First-principles data

According to r²SCAN, Co substituting for Fe in FeSbSe (space group P21/c) (1 in 12) (remark: doubtful) has a net spin magnetic moment per cell of 1 μ_B and a maximum local spin moment of 1.281 μ_B.

According to r²SCAN, ordered CaMg₀.₅Zn₁.₅ (space group P6₃/mmc) has a unit-cell parameter a of 5.726 Å and a cell parameter along the c axis of 9.106 Å.